Calculated properties

Compound; Space group; Method; Remark; Result
PtLi4O4; I4/m, tetragonal; r2SCAN meta-GGA; doubtful: the cell is unstable against strain in DFT; "second-order elastic constant C11 33.17 GPa; second-order elastic constant C12 45.71 GPa; second-order elastic constant C13 68.02 GPa; second-order elastic constant C33 141.7 GPa; second-order elastic constant C44 34.89 GPa"
MnNiTe2O8; P-3m1; r2SCAN meta-GGA; doubtful: the cell is unstable against strain in DFT; "second-order elastic constant C11 132.8 GPa; second-order elastic constant C12 180.9 GPa; second-order elastic constant C13 58.68 GPa; second-order elastic constant C33 201.1 GPa; second-order elastic constant C44 18.41 GPa"
SrCu2Se2; P-3m1, trigonal; WC; doubtful: the cell is unstable against strain in DFT; "second-order elastic constant C11 119.7 GPa; second-order elastic constant C12 48.31 GPa; second-order elastic constant C13 43.78 GPa; second-order elastic constant C33 122.6 GPa; second-order elastic constant C44 -34.02 GPa"
Cu6Sn; R-3m; MACE-MPA-0 (machine-learned potential); -; "second-order elastic constant C11 194.1 GPa; second-order elastic constant C12 92.25 GPa; second-order elastic constant C13 74.21 GPa; second-order elastic constant C33 193.5 GPa; second-order elastic constant C44 22.40 GPa"
SnAgRhTi; F-43m, cubic; DFT (PBEsol); doubtful: the cell is unstable against strain in DFT; "second-order elastic constant C11 144.2 GPa; second-order elastic constant C12 169.4 GPa; second-order elastic constant C44 45.75 GPa"
FeNi; Pm-3m, cubic; PET-OMat-S (machine-learned potential); doubtful: the cell is unstable against strain in DFT; "second-order elastic constant C11 21.87 GPa; second-order elastic constant C12 187.1 GPa; second-order elastic constant C44 94.76 GPa"
InCu2AgAu2; P-6m2, hexagonal; SevenNet-l3i5 (machine-learned potential); -; "second-order elastic constant C11 130.4 GPa; second-order elastic constant C12 134.2 GPa; second-order elastic constant C13 84.93 GPa; second-order elastic constant C33 185.1 GPa; second-order elastic constant C44 4.90 GPa"
Al5Ga3N7As; P3m1, trigonal; PET-OMat-S (machine-learned potential); -; "second-order elastic constant C11 279.6 GPa; second-order elastic constant C12 97.24 GPa; second-order elastic constant C13 38.53 GPa; second-order elastic constant C33 180.4 GPa; second-order elastic constant C44 -40.94 GPa"
SnAuAg4Sb2; P-4m2, tetragonal; PET-MAD-S 1.6 (machine-learned potential); -; "second-order elastic constant C11 101.0 GPa; second-order elastic constant C12 69.41 GPa; second-order elastic constant C13 68.91 GPa; second-order elastic constant C33 109.5 GPa; second-order elastic constant C44 -3.14 GPa"
Mo2TaHfGe2; P4mm, tetragonal; r2SCAN meta-GGA; doubtful: the cell is unstable against strain in DFT; "second-order elastic constant C11 202.9 GPa; second-order elastic constant C12 256.2 GPa; second-order elastic constant C13 124.6 GPa; second-order elastic constant C33 371.9 GPa; second-order elastic constant C44 72.64 GPa"
Cs3VTe4; I-43m; DFT-LDA; -; "second-order elastic constant C11 32.08 GPa; second-order elastic constant C12 6.29 GPa; second-order elastic constant C44 -5.01 GPa"
Ni15Mn; Pm-3m, cubic; MEAM (force field); -; "second-order elastic constant C11 100.1 GPa; second-order elastic constant C12 218.2 GPa; second-order elastic constant C44 147.1 GPa"